α-Al₂O₃ (R-3c, #167), O–Y complex (Oᵢ–Y_Al), charge state +1, total spin 1/2, approximate point group C1 by PBEsol on HSE06 geometries -> N↑ − N↓ summed over all Al atoms 0.01 electrons, N↑ − N↓ summed over all O atoms 0.99 electrons, N↑ − N↓ summed over all Y atoms 0.00 electrons
AlN, Zr–O complex (Zr_Al–O_N), charge state 0, S = 1, approximately Cs symmetry by PBEsol on HSE06 geometries (remark: the ground state is unsure) -> N↑ − N↓ summed over all Al atoms 0.50 electrons, N↑ − N↓ summed over all N atoms 0.42 electrons, N↑ − N↓ summed over all O atoms 0.12 electrons, N↑ − N↓ summed over all Zr atoms 0.96 electrons